Task: estimate the harmonic transition-state theory on r²SCAN+rVV10//rev-vdW-DF2 result for the reaction SiH2OC(CH3)(CHC(CH3)(O))* → SiHOC(CH3)(CHC(CH3)(O))* + H* on Ir(211) (remark: the same calculation in rev-vdW-DF2 missed its lab check on barriers; a pose with a barely broken bond is lower; the saddle is mainly another motion than the bond's breaking).
Answer: 200 °C forward rate constant, log10(k/s⁻¹) 10.4, 300 °C forward rate constant, log10(k/s⁻¹) 10.8 and 400 °C forward rate constant, log10(k/s⁻¹) 11.0

Task: estimate the r2SCAN result for a Ga atom (bonded to 4 O; 3.68 Å from the defect) at an O vacancy holding one H (charge +1; as H on metal; the missing O was bonded to 3 In and 1 Ga; nearest metals In at 1.9 Å, In at 2.5 Å, In at 2.6 Å, Ga at 2.7 Å and Zn at 3.0 Å) in amorphous InGaZnO_x (In/Ga/Zn molar ratio 1/2/1) (remark: such values missed their lab check; a learned potential made the glass; includes a lasting rearrangement of the glass).
Answer: nuclear quadrupole coupling constant C_Q of ⁷¹Ga 17.5 MHz and asymmetry parameter η of the electric field gradient tensor 0.82